## Cl6CuFeRb2 (R-3m)
r2SCAN+rVV10 results
E_form: -1.58 eV per atom